Formula & Space group & Case & Functional & Result \\
\hline
ZrVSi$_{2}$O$_{7}$ & C2, No. 5 & spins alternating (010) planes & HSE06 & calculated band gap E$_{g}$ 2.99 eV \\
GeSe2 & I-42d & at 8 GPa & HSE06 & atomic volume 22.3 Å³/atom \\
Pb$_{2}$SiO$_{4}$ & Pnma, No. 62 & at 5 GPa & AM05 & calculated band gap E$_{g}$ 3.03 eV \\
Sr$_{2}$SnO$_{2}$S$_{2}$ & C2/m, No. 12 & - & HSE06+BSE & lowest direct exciton binding energy 0.717 eV; n(589 nm) with excitonic effects 2.400 \\
magnesium aluminum cadmium sulfide (Mg$_{2}$Al$_{2}$CdS$_{6}$) & C2/m, No. 12 & - & RS-DDH & calculated smallest direct gap 2.883 eV \\
Cs2CeI6 & Fm-3m & - & MS-B86bl & E$_{form}$ -1.45 eV/atom \\
Ruddlesden–Popper K$_{3}$Cd$_{2}$F$_{7}$ & - & - & LDA & m$_{e}$* 0.50 m₀ \\
LiBaAgHfS$_{4}$ & P$\bar{4}$2c, No. 112 & - & MS1 & 50th-percentile optical transition energy 6.093 eV \\